Calculated properties

## NbReMo2Se8 (Pmm2), ε_biax = +1.5% in the (010) plane
rVV10 results
mean atomic volume: 22 Å3/atom

## Pd3Sn2S2 (R-3m)
r2SCAN+D3(BJ) results
mean atomic volume: 19 Å3/atom

## NaCaAs (F-43m)
mBEEF results
mean atomic volume: 28 Å3/atom

## In4P3Sb (I-42m)
r²SCAN results
mean atomic volume: 28 Å3/atom